Computed values

Formula; System; Theory; Remark; Result
reaction Ir(CH2CHCH2)3(g) + 3/2 H2(g) → Ir(s) + 3 CH3CHCH2(g); -; ωB97M(2) with measured sublimation enthalpies; the same calculation in ωB97M-V missed its lab check; reaction enthalpy at 298 K -1.24 eV
(101) face of alpha-cristobalite SiO2 carrying 4.9 hydroxyls per square nanometre as single silanols; "C atom (in C6H19HfN4; bonded to 2 H, N and C; one of 2 alike) of the adsorbed product of the step O-Hf(NEtMe)3* + N2H4 → O-Hf(NEtMe)2(NHNH2)* + HNEtMe (earlier: Hf(NEtMe)4 binds at O-H and loses NEtMe as HNEtMe), coverage 0.61 per nm²"; r2SCAN ΔSCF on r2SCAN+rVV10 geometries; "not checked against measurements; the product may have lower forms"; "core-level C 1s binding-energy shift (relative to C bonded to 2 H, N and C in gaseous Hf(NEtMe)4) -0.08 eV; initial-state part of the C 1s shift (relative to C bonded to 2 H, N and C in gaseous Hf(NEtMe)4) 0.53 eV; final-state (screening) part of the C 1s shift (relative to C bonded to 2 H, N and C in gaseous Hf(NEtMe)4) -0.61 eV"
substitutional defect Te_S in an unsupported 1T-PtS2 sheet one monolayer thick; -; r2SCAN+rVV10; such values missed their lab check; "transition level above valence band (+1/0) -0.29 eV; transition level below conduction band (+1/0) 2.35 eV; transition level relative to the vacuum level (+1/0) -6.97 eV; transition level above valence band (0/-1) 2.38 eV; transition level below conduction band (0/-1) -0.32 eV; transition level relative to the vacuum level (0/-1) -4.30 eV"
surface reaction SiN(CH3)2* + H* → HN(CH3)2* + Si* on the Ni/Si-terminated NiSi(111) surface; -; harmonic transition-state theory on optB88-vdW//rev-vdW-DF2; "the same calculation in rev-vdW-DF2 missed its lab check on barriers; the saddle is only one stage's, and another may be higher; a much lower path may exist; DFT didn't follow the whole path"; "log10 of the forward rate constant in s⁻¹ (200 °C, per site at unit coverages) -4.2; log10 of the forward rate constant in s⁻¹ (300 °C, per site at unit coverages) -1.0; log10 of the forward rate constant in s⁻¹ (400 °C, per site at unit coverages) 1.3; log10 of the backward rate constant in s⁻¹ (300 °C, per site at unit coverages) -1.0"